r2SCAN meta-GGA predicts that an O vacancy in alpha-aluminum oxide (R-3c) (charge 0) (remark: the vacancy's electrons may be shared out unevenly) has a q$_{Bader}$(O) averaged over 2 atoms 3.8 Å from the defect center of -1.67 e and a q$_{Bader}$(Al) averaged over 2 atoms 4.2 Å from the defect center of 2.51 e.

r2SCAN on r2SCAN+rVV10 geometries gives an O atom (in CHO2; bonded to C; accepting 3 H bonds from O) of reacted HCOOH (split into CHO2 (on Hf) and H (on O)) on hydroxyl-covered m-HfO$_2$(-111) with terminal OH at 2.3/nm², bridging OH at 2.3/nm² and H$_2$O at 2.3/nm² (coverage 0.76 per nm²) (remark: other products may be lower) a Bader effective charge of oxygen in the ground state of -1.25 e, a net Bader charge of the core-ionized oxygen atom, core-hole charge included of -0.71 e and a Bader electrons gained by the adsorbate upon core-hole creation (overestimates the charge transfer) of 0.19.

r2SCAN meta-GGA gives a H interstitial adjacent to Hf-site Mg in ordered Hf$_{0.5}$Zr$_{0.5}$O$_2$ (Pc) (polar orthorhombic phase, Hf and Zr in alternate (001) planes, charge -1) a q$_{Bader}$(O) averaged over 2 atoms 3.7 Å from the defect center of -1.35 e.

r2SCAN meta-GGA gives a C interstitial in α-quartz silicon dioxide (P3$_2$21) (charge 0, atom: O with 1 C at 1.24 Å, part of the defect) a ground-state partial charge on oxygen from Bader analysis of -1.09 e and a shift in the QTAIM atomic charge of O from its value in the defect-free crystal of 0.53 e.

r2SCAN on r2SCAN+rVV10 geometries predicts that a surface O atom (bonded to 3 Ru, and to Ru of the adsorbate; 0.1 Å above the adsorbate-free surface's top heavy atom) beside the adsorbed product of the step Ru(EtCp)2 → Ru(EtCp)* + EtCp* on Ru(0001)-(2×2) with 0.25 ML of O in hcp sites (coverage 0.99 per nm²) (remark: the product may have lower forms) has a Bader effective charge of oxygen in the ground state of -0.92 e and a net Bader charge of the core-ionized oxygen atom, core-hole charge included of -0.69 e.

r2SCAN on r2SCAN+rVV10 geometries predicts that an O atom (in O2; bonded to O, and to Si of the surface; accepting an H bond from N) of reacted O3 (split into O2 (on Si) and H2NO (with NH2 from the slab, with no bond to the surface)) on NH$_2$/NH-terminated β-Si$_3$N$_4$(0001) with 6.0 NH$_2$ nm⁻² and 6.0 NH nm⁻² (coverage 0.67 per nm²) (remark: other products may be lower; less sure, as electrons probably drifted into a level that the hole pulls down) has a net Bader charge of the core-ionized oxygen atom, core-hole charge included of -0.47 e and a Bader electrons gained by the adsorbate upon core-hole creation (overestimates the charge transfer) of 0.38.

r2SCAN on r2SCAN+rVV10 geometries gives an O atom (bonded to C, and to Al of the surface; one of 2 alike) of intact adsorbed Mo(CO)6 on bare NiAl (110) substrate (coverage 1.08 per nm²) (remark: at best metastable, as a reacted form is lower) a Bader effective charge of oxygen in the ground state of -1.31 e, a net Bader charge of the core-ionized oxygen atom, core-hole charge included of -0.84 e and a Bader electrons gained by the adsorbate upon core-hole creation (overestimates the charge transfer) of 0.93.

r2SCAN on r2SCAN+rVV10 geometries predicts that an O atom (bonded to Ti of the surface) of reacted N2O (split into N2 (on Ti) and O (on Ti)) on bare TiN (100) substrate (coverage 0.86 per nm²) (remark: other products may be lower) has a Bader effective charge of oxygen in the ground state of -0.96 e, a net Bader charge of the core-ionized oxygen atom, core-hole charge included of -0.63 e and a Bader electrons gained by the adsorbate upon core-hole creation (overestimates the charge transfer) of 0.73.

r2SCAN on r2SCAN+rVV10 geometries predicts that an O atom (in HMgO; bonded to H and Mg, and to Zn of the surface) of the adsorbed product of the step O-Mg(C5H5)* + H2O → O-Mg(OH)* + CpH (earlier: MgCp2 binds at O-H and loses Cp as CpH) on amorphous InGaZnO4 with 6.9 OH per nm² (coverage 0.86 per nm²) (remark: one small patch, and a learned potential made the glass; the surface is metastable, as it has a lower form; the product may have lower forms) has a Bader effective charge of oxygen in the ground state of -1.38 e, a net Bader charge of the core-ionized oxygen atom, core-hole charge included of -0.99 e and a Bader electrons gained by the adsorbate upon core-hole creation (overestimates the charge transfer) of 0.23.

r2SCAN meta-GGA predicts that an O vacancy adjacent to Ti-site Al in anatase titania (charge +1, atom: O with 1 Al at 1.85 Å and 2 Ti at 1.92 Å, 1.9 Å from the defect) (remark: HSE06 may give another structure) has a ground-state partial charge on oxygen from Bader analysis of -1.29 e and a shift in the QTAIM atomic charge of O from its value in the defect-free crystal of -0.13 e.

r2SCAN meta-GGA gives an O interstitial in CuAl$_2$ (copper dialuminide) (I4/mcm) (most stable site, O next to 4 Al) a Bader charge on O of -1.83 e and a volume of the O atom's Bader basin of 13.1 Å³.

r2SCAN on r2SCAN+rVV10 geometries predicts that an O atom (in ClMoO2; bonded to Mo; one of 2 alike) of the adsorbed product of the step Si-H* + MoO2Cl2 → Si-MoO2Cl* + HCl on (2×1)-reconstructed Si$_{0.5}$Ge$_{0.5}$(100) with each dimer atom capped by a single H (coverage 0.82 per nm²) (remark: one random arrangement of the alloy; the product may have lower forms) has a Bader effective charge of oxygen in the ground state of -0.82 e.